Calculated properties

Co3Y2Ge4 [Cmce] | r²SCAN | zz component of the Y electric-field-gradient tensor in its principal axis system: -3.90 ×10²¹ V/m² | EFG asymmetry (Y): 0.59